DFT results

- tetragonal CrMoC$_{2}$ [P4/mmm, tetragonal]: MACE-MPA-0 (machine-learned potential) elastic constant C44 88.79 GPa, Poisson's ratio (Hill average) 0.340, longitudinal speed of sound in a polycrystal 7.954 km/s, transverse speed of sound in a polycrystal 3.915 km/s, elastic Debye temperature 619.4 K
- trigonal CuBiPCl [P3m1, trigonal]: PBE+D3(BJ) (remark: doubtful) mean electronic relative permittivity 18.17, long-wavelength refractive index (mean over directions) 4.263
- trigonal WMoN$_{2}$ [P$\bar{3}$m1, trigonal], +1.5% uniaxial deformation along [0001]: PBE density of states within about 0.2 eV of the Fermi level 0.465 states/eV per atom, mean Fermi velocity 7.110 10⁵ m/s, energy relative to the unstrained cell 4.573 meV/atom, uniaxial stress, positive in tension 10.03 GPa
- orthorhombic SrTaNb$_{2}$O$_{6}$ [Amm2, orthorhombic]: r2SCAN (remark: doubtful) density of states within about 0.2 eV of the Fermi level 0.268 states/eV per atom
- rutile-type NiF$_{2}$, (001) biaxial strain, ε = +0.8%: HSE06 magnetic moment 0.00 μB per atom
- tetragonal YScN$_{2}$ [P4/mmm, tetragonal], sheared by +1.8% between the [001] and [110] axes: MACE-MPA-0 (machine-learned potential) lowest optical phonon at the zone centre (negative if imaginary) -85.50 cm⁻¹
- Pb4HfO6 [R-3c]: SevenNet-0 (machine-learned potential) lowest optical phonon at the zone centre (negative if imaginary) -92.46 cm⁻¹
- cubic Li$_{6}$ZnCl$_{8}$ [Fm$\bar{3}$m, cubic]: MACE-MPA-0 (machine-learned potential) shear modulus (Hill average) 17.51 GPa, Young's modulus (Hill average) 44.38 GPa, elastic constant C11 49.34 GPa, elastic constant C12 23.05 GPa, elastic constant C44 21.21 GPa